DFT results

* 1T-platinum disulphide, iodine on the sulfur site, 1 in 18: rev-vdW-DF2 length of lattice vector a 3.592 Å, unit cell dimension c 5.246 Å, doped-site bond distance d_avg, averaged over the 3 nearest neighbours 2.730 Å, ΔV/V (per-atom volumes) 5.503 %
* PbSi₂Ge₃ in Imm2, #44: DFT (PBEsol) length of lattice vector a 4.059 Å, b-axis length 12.23 Å, unit cell dimension c 5.824 Å, mass per unit volume 5.527 g/cc, average distance from each atom to its closest neighbor 2.443 Å, shortest nearest-neighbor distance 2.394 Å
* L10 ZnPd in P4/mmm, #123, indium on the palladium site, 1 in 16: DFT (PBE) length of lattice vector a 2.882 Å, unit cell dimension c 3.549 Å, doped-site bond distance d_avg, averaged over the 12 nearest neighbours 2.822 Å, ΔV/V (per-atom volumes) 2.015 %
* Cd2HgZn3Te6 in P3m1: DFT (PBEsol) length of lattice vector a 4.430 Å, unit cell dimension c 21.99 Å
* indium mononitride, carbon on the nitrogen site, 12.5% C: DFT (r2SCAN) length of lattice vector a 3.555 Å, unit cell dimension c 5.782 Å, doped-site bond distance d_avg, averaged over the 4 nearest neighbours 2.180 Å, ΔV/V (per-atom volumes) 1.108 %
* Pt₃Ni₃Ge₂Si in Pm, #6: DFT (PBEsol) length of lattice vector a 6.254 Å, b-axis length 3.478 Å, unit cell dimension c 6.318 Å, mass per unit volume 12.94 g/cc, average distance from each atom to its closest neighbor 2.362 Å, β (conventional cell) 119.2 deg
* ordered Ba₀.₇₅Sr₀.₂₅ in Fm3̄m, #225: DFT (PBEsol) length of lattice vector a 9.657 Å
* TiFe in R3̄m, #166: DFT (PBEsol) length of lattice vector a 4.120 Å, unit cell dimension c 5.049 Å, mass per unit volume 6.960 g/cc, average distance from each atom to its closest neighbor 2.523 Å, average distance from Ti to its 8 nearest neighbors 2.524 Å; vs measured: TiFe (Pm-3m): density 6.5 g/cm³ (298 K, as-cast)
* Zr₂Ga in I4/mcm, #140: DFT (r2SCAN) length of lattice vector a 6.701 Å, unit cell dimension c 5.439 Å, mass per unit volume 6.858 g/cc, average distance from each atom to its closest neighbor 2.826 Å, average distance from Zr to its 5 nearest neighbors 2.887 Å; vs measured: a = 6.712, c = 5.443 Å (CuAl2 type)
* half-Heusler titanium nickel stannide, lanthanum on the titanium site, 1 in 8: DFT (PBEsol) length of lattice vector a 5.961 Å, doped-site bond distance d_avg, averaged over the 4 nearest neighbours 2.686 Å, ΔV/V (per-atom volumes) 4.803 %
* CsSbO3 in Pm-3m: DFT (r2SCAN) length of lattice vector a 4.136 Å, mass per unit volume 7.105 g/cc, average distance from each atom to its closest neighbor 2.239 Å, average distance from Sb to its 6 nearest neighbors 2.068 Å
* ordered Sn₀.₁₂₅Si₀.₃₇₅Ge₀.₅ in R3m, #160: DFT (PBEsol) length of lattice vector a 4.021 Å, unit cell dimension c 39.55 Å